First-principles data

1. amorphous In-Ga-Zn oxide (In:Ga:Zn = 1:4:1), O atom (bonded to 1 In and 2 Ga at 1.86 to 2.13 Å), defect-free, quenched sample 8: LAK on r2SCAN geometries (remark: such values missed their lab check; a learned potential made the glass) nuclear quadrupole coupling constant C_Q of ¹⁷O 5.47 MHz
2. hydroxylated monoclinic HfO2(001), with 7.6 bridging OH per nm², surface O atom (bonded to 2 Hf, and to Hf of the adsorbate; 0.3 Å below the adsorbate-free surface's top heavy atom) beside intact adsorbed HfCl4, coverage 0.95 per nm²: r2SCAN+rVV10 (remark: partly dissociated, with a bond stretched by over 18%) bond length d(O-Hf) 2.08 Å, r(O_surf–Hf_ads) 2.05 Å
3. polar orthorhombic (Pca21) HfO2 with Sr on 3.12% of the cation sites and Ta on 6.25% of the cation sites, stress-free, one quasi-random Hf29Ta2SrO64 cell, single domain, axis 1 the long one and 3 along the polarization as counted from fluorite: DFT-LDA (remark: not checked against measurements) 33 component of the piezoelectric stress tensor e -1.48 C/m², 31 component of the piezoelectric stress tensor e -1.36 C/m², 32 component of the piezoelectric stress tensor e -1.36 C/m², 15 component of the piezoelectric stress tensor e -0.14 C/m², 24 component of the piezoelectric stress tensor e 0.75 C/m²
4. (CH₃)₃CNH₂ adsorbed on the Rh(111) surface with 1.9 preadsorbed EtCp ligands per nm², 1.57 nm² of surface per periodic cell: optB88-vdW//rev-vdW-DF2 (remark: the same calculation in rev-vdW-DF2 missed its lab check on clean surfaces; the clean surface's cell may differ in width) change in adsorption energy relative to the clean surface (positive = weaker binding) 0.21 eV
5. gas-phase silylation reaction SnCl₂ + SiHCl₃ → Sn(SiCl₃)Cl + HCl: transition-state theory with Eckart tunneling on r2SCAN-D4//ωB97X-D3(BJ) (remark: not checked against measurements) decadic logarithm of the reaction rate constant in cm³ per molecule per second at 100 °C in the high-pressure limit -30.6, decadic logarithm of the reaction rate constant in cm³ per molecule per second at 200 °C in the high-pressure limit -27.2, decadic logarithm of the reaction rate constant in cm³ per molecule per second at 300 °C in the high-pressure limit -24.9, decadic logarithm of the reaction rate constant in cm³ per molecule per second at 400 °C in the high-pressure limit -23.4
6. Si-Si cleavage by OH⁻(aq) in SiGe modeled as the SiF₃-Si(GeH₃)₃ cluster, 3 added explicit waters, c(etchant) = 1 mol/L, along the associative path: PBE0-D3(BJ)/SMD//B3LYP-D4 (remark: this method missed its lab check) Gibbs free energy of the fourth transition state (H transfer) relative to the separated reactants at 25 °C -34.0 kJ/mol, Gibbs free energy of the product complex relative to the separated reactants at 25 °C -141.5 kJ/mol
7. amorphous gallium zinc oxide with an atomic Ga:Zn ratio of 5:1, O atom (bonded to 3 Ga; to 2 Ga and 1 Zn without the defect; 2.49 Å from the defect) at an O vacancy holding one H (charge +1; as H on metal; the missing O was bonded to 3 Ga; nearest metals Ga at 1.7 Å, Ga at 2.7 Å, Ga at 2.8 Å, Ga at 3.1 Å and Ga at 3.4 Å): r2SCAN meta-GGA (remark: such values missed their lab check; a learned potential made the glass) nuclear quadrupole coupling constant C_Q of ¹⁷O 4.63 MHz, EFG asymmetry parameter η 0.74
8. reaction 7/2 [Al(N(CH3)2)3]2(g) + ZrI4(g) → ZrAl3(s) + 4 Al(N(CH3)2)2I(g) + 13 CH3NCH2(g) + 13/2 H2(g): RPBE//rev-vdW-DF2 (remark: this method missed its lab check, putting depositions too far uphill) reaction energy without zero-point or thermal corrections 17.27 eV, free energy of reaction, ΔG_r, at 200 °C and a partial pressure of 1 bar for each gas 0.08 eV, free energy of reaction, ΔG_r, at 300 °C and a partial pressure of 1 bar for each gas -2.98 eV, free energy of reaction, ΔG_r, at 400 °C and a partial pressure of 1 bar for each gas -6.04 eV
9. a (001) superlattice of perovskite BaTiO3 and BaSnO3, 2 and 2 cation planes in turn, stress-free, space group Amm2, pseudocubic axes a ≤ b: DFT-LDA (remark: the same calculation in r2SCAN+rVV10 missed its lab check; its symmetry isn't settled) soft phonon frequency for polarization along a 165 cm-1, soft-mode frequency (E ∥ b) 165 cm-1, soft phonon frequency for polarization along c 144 cm-1, ratio of the soft-mode dielectric strength to the ionic permittivity along a 0.10, fraction of the b-axis ionic permittivity due to the soft mode 0.10, soft-mode fraction of the ionic dielectric constant along c 0.24
10. second intermediate in the aqueous cleavage of the Si-Si bond of Si(SiH₃)F₂-SiH₃ (a cluster model of silicon) by OH⁻, 6 further explicit waters, etchant at 1 mol/L, associative path; at this point: with the bond broken and a new group on the center: ωB97M-V/SMD//B3LYP-D4 IAO-derived charge of the silicon center 1.62 e, leaving-silicon IAO charge -0.28 e, bond order (Wiberg) of the new Si–O linkage 0.82
11. ordered Hf₀.₅Zr₀.₅O₂ [No. 7], Y-for-Zr substitution complexed with a F-for-O substitution (Y_Zr–F_O), polar orthorhombic phase, Hf and Zr in alternate (001) planes, charge +1, spin 1/2, on the O site with 1 Hf and 2 Zr at a mean 2.11 Å, about C1 symmetry, nucleus: O with 2 Hf at 2.05 to 2.29 Å and 1 Zr at 2.17 Å, 2.39 Å from the atom with the most spin: PBEsol on HSE06 geometries (remark: a lower, rearranged state exists) ¹⁷O Fermi contact term -20.0 MHz, anisotropic part b of the ¹⁷O hyperfine interaction (A∥ = a_iso + 2b) -41.2 MHz, ¹⁷O quadrupolar coupling constant C_Q -3.92 MHz, Voronoi spin population of the atom 0.267 electrons
12. BN [F-43m], C on B's site, net spin 0 μB at charge +1 and 1 μB at charge 0: r2SCAN + one-dimensional multiphonon theory with HSE06 coupling (remark: one charge is never the lowest (negative U); from an extrapolated curve; other routes probably dominate; such values missed their lab check badly, and real capture can be far faster) direct multiphonon-emission cross section for conduction-band electron capture at 300 K, q = +1 7.6e-17 cm²
13. Pmc21 MgZnO₂ doped with 1.3×10^21 cm^-3 Ga on Mg sites (6.25% substitution), ordered alloy, periodically repeated neutral dopants, lattice constants fixed at the undoped r2SCAN values, no SOC: TASK on r2SCAN geometries (remark: not checked against measurements) number of conduction-band electrons per donor 1
14. a-InGaZnO (In:Ga:Zn = 3:1:2), In atom (bonded to 6 O; to 7 O without the defect; 2.93 Å from the defect) at interstitial H (charge +1; as a hydroxyl; nearest metals Ga at 2.3 Å, In at 2.7 Å, In at 2.7 Å, In at 2.9 Å and In at 2.9 Å): HSE06 on r2SCAN geometries (remark: such values missed their lab check, which had only other elements; a learned potential made the glass; includes a lasting rearrangement of the glass) ¹¹⁵In quadrupolar coupling constant C_Q -196 MHz
15. homogeneous gas reaction in which SiHCl(CH₃)₂ and Al(CH₃)₃ swap ligands to yield SiH(CH₃)₃ and Al(CH₃)₂Cl: r2SCAN-D4//ωB97X-D3(BJ) (remark: not checked against measurements) enthalpy of reaction at 298 K -67.5 kJ/mol
16. Cu(dmap)2 adsorbed on Al-terminated θ-CuAl2(001) precovered with 5.5 CH3 per nm², 1.83 nm² cell, dmap: 1-dimethylamino-2-propoxide: rev-vdW-DF2 (remark: this method missed its lab check on clean surfaces; the surface itself rearranges; the layer rearranges into a higher form than its reference, and a lower one may exist; a bond is so stretched that an adsorbate may be little more than its pieces; the clean surface was searched harder than the layer) change in adsorption energy relative to the clean surface (positive = weaker binding) 1.22 eV